Crystal; System; Method; Remark; Result
β-Si3N4(0001) with NH2 and NH coverages of 6.0 and 6.0 nm⁻²; band of the antisymmetric C-H stretch of CH3 bonded to Si (4 modes per cell) at the reacting site after the step N-H* + SiMe2(NMe2)2 → N-SiMe2(NMe2)* + HNMe2, simulation cell of 1.5 nm²; rev-vdW-DF2; the product may have lower forms; average interatomic distance in the bonds that stretch 1.103 angstrom
bare Si(100), with buckled dimers (p(2×2)); "band of the N-C stretch of CH3 bonded to N (mixed with the rock of CH3 bonded to N; N-C stretch of CH2 bonded to C and N; the higher in wavenumber of 2 such; one mode per cell) at the reacting site after the step Hf(NEtMe)4 → Hf(NEtMe)3* + NEtMe*, 1.2 nm² cell"; r²SCAN+rVV10; the product may have lower forms; "average interatomic distance in the bonds that stretch 1.447 angstrom; Cartesian spring constant between the bonded atoms along the internuclear axis 20.7 eV/Å²; assigned motion's contribution to the vibrational band 26 %"
amorphous SiO2 with 4.1 OH per nm²; "band of the Si-O stretch of OH bonded to Si (mixed with the motion of the slab's own bonds; 2 modes per cell) at the reacting site after the step O-H* + O-SiMe2(NMe2)* → (O)2SiMe2* + HNMe2 (earlier: SiMe2(NMe2)2 binds at O-H and loses NMe2 as HNMe2), 1.5 nm² cell"; PBEsol; "one small patch, and a learned potential made the glass; the product may have lower forms"; average interatomic distance in the bonds that stretch 1.619 angstrom
hydroxylated α-Al2O3(0001), with 15.3 bridging OH per nm²; "band of the O-H stretch of OH bonded to two Al (the lower in wavenumber of 2 such; one mode per cell) at the reacting site before the step O-H* + MoCl5 → O-MoCl4* + HCl, 1.4 nm² cell"; rev-vdW-DF2; -; average interatomic distance in the bonds that stretch 0.972 angstrom